[DFT (PBE)] rhombohedral Na3Li2F5 [R-3m], +4.5% uniaxial strain along [0001], other dimensions held: electron effective mass = 0.67 m_e
[DFT (PBEsol)] MgCdZrGeO6 [R3]: electron effective mass = 0.36 m_e
[DFT (PBEsol)] ZnCdGeSiO6 [R3], +2% uniaxial strain along [0001]: electron effective mass = 0.25 m_e
[DFT (PBEsol)] orthorhombic SnGeSi4 [Imm2] (remark: doubtful: the gap is so narrow that the bands may be inverted): electron effective mass = 0.28 m_e
[GFN1-xTB (tight binding)] orthorhombic GeSi5 [Imm2], +1.2% shear strain between [100] and [001]: electron effective mass = 0.35 m_e
[MS2] orthorhombic Ga3AlAs4 [Pmm2], +1% biaxial strain in the (100) plane: electron effective mass = 0.07 m_e
[DFT (PBE)] monoclinic Al4Te2SeS [Pm], +1% biaxial strain in the (100) plane: electron effective mass = 0.56 m_e
[DFT (r2SCAN)] GaAlSb2 [P3m1]: electron effective mass = 0.12 m_e
[DFT (PBE)] Cs2HfF6 [Fm-3m], at 5 GPa: electron effective mass = 5.44 m_e
[MS2] hexagonal LaYH6O6 [P-6], -2.4% biaxial strain in the (0001) plane: electron effective mass = 0.57 m_e
[DFT (LDA)] Cs2LiGaH4F2 [C2/m], +1% uniaxial strain along [001]: electron effective mass = 0.55 m_e
[DFT (PBEsol)] trigonal LaBiSc2O6 [P-3m1]: electron effective mass = 0.51 m_e